When α-iron(II) sulphate is calculated with HSE, the total magnetic moment per atom is 0.7 μ_B/atom.